Simulation summary

compound	space group	method	total magnetic moment per atom [μ_B/atom]
Fe3Al2Sn	P-3m1	PBEsol+SOC	0.18